Calculations on the etch step (*Ge)2(*GeH)Si(OH) + HF(g) + H2O(g) → (*Ge)2SiF(OH) + *GeH2 + H2O(g) (HF breaking the Si-Ge dimer bond, with H2O as the proton's relay) on Si0.5Ge0.5(100), with OH on each dimer's Si and H on its Ge, on alternate sides of the row (at the Si that starts bonded to O at 1.66, Ge at 2.39, Ge at 2.39 and Ge at 2.46 Å, whose 2.46 Å bond breaks, 1.22 nm² cell) with r2SCAN+rVV10 (remark: one random arrangement of the alloy) yield a new Si-F bond length in the product of 1.60 Å and a new Ge-H bond length in the product of 1.52 Å.
With r2SCAN+rVV10, we obtain for the etch step (*O)2SiF2 + COF2(g) → (*O)SiF3 + *OCOF (COF2 breaking the Si-O back bond; once the site has reacted with 1 HF) on amorphous SiO2 with 4.1 F per nm² (at the Si that starts bonded to F at 1.56, F at 1.57, O at 1.60 and O at 1.60 Å, whose 1.60 Å bond breaks, 1.45 nm² cell) (remark: one patch of a glass that a learned potential made; one site of one small amorphous model; the surface is metastable, as it has a lower form) a new Si-F bond length in the product of 1.56 Å and a new O-C bond length in the product of 1.34 Å.
With r2SCAN+rVV10, we obtain for the etch step (*Si)(*SiH)2Si(CH3) + HF(g) → (*Si)(*SiH)SiF(CH3) + *SiH2 (HF breaking the Si-Si chain bond) on H-terminated Si(110) (one H per surface Si atom) (lateral cell size: 1.25 nm²) a new Si-F bond length in the product of 1.64 Å and a new Si-H bond length in the product of 1.50 Å.